| crystal | case | method | remark | quadrupole coupling C_Q of ¹⁷O [MHz] | field-gradient asymmetry η |
|---|---|---|---|---|---|
| amorphous Ga-Zn mixed oxide with a molar Ga-to-Zn ratio of 5:1 | O atom (bonded to 3 Ga at 1.87 to 1.93 Å), defect-free quenched configuration #7 | r2SCAN | such values missed their lab check; a learned potential made the glass | 5.62 | 0.28 |